Calculated properties

aqueous [Mg(C₂O₄)(OH)(H₂O)₃]⁻ ion, octahedral, singlet, ligand bound by 2 carboxyl O; ligand, in any protonation state: oxalate by ωB97M-V/SMD//B3LYP-D4 with no outer waters → Mg–O(carboxyl) Wiberg bond index 0.10, Wiberg bond order of the Mg–hydroxide bond 0.13, WBI_min(Mg–OH2) 0.06, highest Wiberg bond index (WBI) between Mg and a coordinated water molecule 0.09